When CrCoN$_{2}$ [R3m] is calculated with r²SCAN, the volume is 10.3 Å³/atom.
When NaMo$_{2}$P$_{3}$O$_{12}$ [C2] is calculated with r2SCAN+U, the energy above hull is 0.0 meV/atom and the density is 3.44 g/cm³.
When RhLiI$_{4}$ [C2/m] is calculated with r2SCAN+rVV10, the electron effective mass is 1.10 m_e.
When Mo3SnN [Pm-3m] is calculated with r²SCAN, the colour CIELAB (L*) is 83, the colour CIELAB (a*) is 5, the colour CIELAB (b*) is 2 and the colour CIELAB (C*) is 6.
When WMo5 [C2/m] is calculated with r²SCAN, the theoretical band gap with spin-orbit coupling is 0.00 eV.
When Bi$_{3}$Rh$_{2}$Mg$_{8}$ [Cmmm] is calculated with r²SCAN, the formation energy is -0.23 eV/atom.
We ran r²SCAN on Zn$_{6}$ScY$_{2}$ [P6/mmm] and found that its volume is 19.0 Å³/atom.
We ran r²SCAN on Li$_{2}$RbH$_{3}$ [I4/mmm] and found that its field gradient Vzz (Rb) is 5.92 ×10²¹ V/m², its field gradient's asymmetry (Rb) is 0.00, its quadrupole coupling size (Rb) is 19.1 MHz, its highest NQR line (Rb) is 9.55 MHz, its field gradient Vzz (Li) is 0.042 ×10²¹ V/m² and its field gradient's asymmetry (Li) is 0.00.
When Y2PdPt3Si4 [P-4m2] is calculated with r²SCAN, the reflectance (450 nm) is 36 %, the reflectance (550 nm) is 42 %, the reflectance (633 nm) is 48 % and the reflectance (650 nm) is 51 %.
We ran r²SCAN on Ti2Ni2Pt2ZnAl [P-4m2] and found that its resistivity times mean free path along worst axis is 10.9 ×10⁻¹⁶ Ω m².
When AlGa$_{4}$Cu$_{3}$La$_{2}$ [P$\bar{4}$m2] is calculated with r²SCAN, the shear modulus is 51.3 GPa, the Young's modulus is 130 GPa, the Poisson ratio is 0.26, the density is 6.87 g/cm³, the hydrostatic bulk modulus is 91.2 GPa and the universal anisotropy index is 0.49.
We ran r²SCAN on Sb6O7(SO4)2 [Ccc2] and found that its hole mass (along c) is 11 m_e, its hole mass (along b) is 21 m_e and its hole mass (along a) is 30 m_e.
When Cu5S4 [I-42m] is calculated with r²SCAN, the formation energy is -0.27 eV/atom.
We ran r2SCAN+rVV10 on DyNa$_{3}$Cl$_{6}$ [P2$_{1}$/c] and found that its nearest neighbours (Dy–Cl) is 2.61 Å and its nearest neighbours (Na–Cl) is 2.69 Å.
When Zn$_{6}$AuAg$_{2}$ [C2/c] is calculated with r²SCAN, the field gradient Vzz (Ag) is -3.76 ×10²¹ V/m² and the field gradient's asymmetry (Ag) is 0.10.
When LiLaC$_{2}$O$_{6}$ [C2/c] is calculated with r²SCAN, the electron density of states mass is 14 m_e, the effective density of conduction states at 300 K is 1.3e+21 per cm³, the distance to the next conduction band is 0.00 eV, the hole mass is 7.1 m_e, the hole density of states mass is 11 m_e and the effective density of valence states at 300 K is 9e+20 per cm³.
We ran r²SCAN on ordered Hf$_{0.2}$Zr$_{0.8}$N [I4/m] and found that its electrons per atom (filled shells, Hf 5d) is 2.3, its band centre from the Fermi level (filled shells, Hf 5d) is -4.79 eV, its electrons per atom (filled shells, Zr 4d) is 2.5, its band centre from the Fermi level (filled shells, Zr 4d) is -4.26 eV, its electrons per atom (filled shells, N 2p) is 4.1 and its band centre from the Fermi level (filled shells, N 2p) is -5.45 eV.
We ran r²SCAN on Ru$_{5}$CrTa$_{2}$B$_{2}$ [P4/mbm] and found that its magnetisation is 0.16 T and its spin polarisation at Fermi level is 38 %.
When SnAuSr$_{2}$ [P2$_{1}$/m] is calculated with r²SCAN, the nearest neighbours (Au–Sn) is 2.89 Å, the nearest neighbours (Sr–Au) is 3.34 Å and the nearest neighbours (Sr–Sn) is 3.34 Å.
We ran r2SCAN+rVV10 on C$_{16}$H$_{10}$BrNO$_{2}$ [P$\bar{1}$] and found that its elastic constant (C44) is 2.9 GPa, its elastic constant (C55) is 4.3 GPa, its elastic constant (C66) is 8.4 GPa, its elastic constant (C14) is -2.1 GPa, its elastic constant (C15) is -2.3 GPa and its elastic constant (C16) is 3.0 GPa.
We ran r²SCAN on GaNi$_{15}$Ge$_{4}$ [P4/mmm] and found that its volume is 11.0 Å³/atom.
We ran r2SCAN+U on FeBa$_{3}$O$_{4}$ [R$\bar{3}$c] and found that its bulk modulus is 76 GPa.
When Bi$_{2}$InK$_{3}$ [Ibam] is calculated with r2SCAN+rVV10 shifted to the HSE06 gap, the theoretical onset above band gap is 0.07 eV, the onset of direct absorption at 10 per μm is 1.39 eV, the direct absorption at 589 nm is 28 per μm and the efficiency of an ideal solar cell 0.5 μm thick by direct absorption is 23.0 %.
We ran r²SCAN on Zn$_{2}$Au$_{2}$AgY [P$\bar{3}$m1] and found that its permittivity at 633 nm (ε1) is -9.4 and its permittivity at 633 nm (ε2) is 18.
We ran HSE06 on KAgThCl6 [P-31c] and found that its theoretical band gap is 5.29 eV.
When AuSnTe [Pmn21] is calculated with r2SCAN+rVV10, the shear modulus is 17.7 GPa, the Young's modulus is 49.2 GPa, the Poisson ratio is 0.39, the density is 9.15 g/cm³, the hydrostatic bulk modulus is 72.9 GPa and the universal anisotropy index is 0.42.
We ran r²SCAN on PbTl$_{2}$Pd$_{3}$Ca$_{3}$ [Amm2] and found that its nearest neighbours (Pd–Pb) is 2.84 Å, its nearest neighbours (Pd–Tl) is 2.87 Å and its nearest neighbours (Ca–Pd) is 3.08 Å.
We ran r²SCAN on Sn$_{7}$In$_{2}$Ba$_{3}$ [R$\bar{3}$m] and found that its absorption of a small sphere in water (400 to 700 nm) is 16 μm²/μm³ and its absorption of a small sphere in water (700 to 1350 nm) is 2.9 μm²/μm³.
When Ag2GaSn [P21/m] is calculated with r²SCAN, the interband ε2 (0.5 eV) is 91, the interband ε2 (0.75 eV) is 65, the interband ε2 (1 eV) is 52, the interband ε2 (1.25 eV) is 44, the interband ε2 (1.5 eV) is 30 and the interband ε2 (2 eV) is 19.
We ran r²SCAN on Pt$_{8}$NiLa$_{2}$Ca [R$\bar{3}$m] and found that its electrons per atom (filled shells, La 5d) is 2.2, its band centre from the Fermi level (filled shells, La 5d) is -3.37 eV, its electrons per atom (filled shells, La 4f) is 0.2, its band centre from the Fermi level (filled shells, La 4f) is -2.47 eV, its electrons per atom (filled shells, Ni 3d) is 8.8 and its band centre from the Fermi level (filled shells, Ni 3d) is -1.76 eV.
We ran r²SCAN on Nb4Mo2C3As3 [C2/c] and found that its resistivity times mean free path along worst axis is 23.4 ×10⁻¹⁶ Ω m².
When InCuRh$_{2}$B [P4/mmm] is calculated with r²SCAN, the bulk modulus is 189 GPa.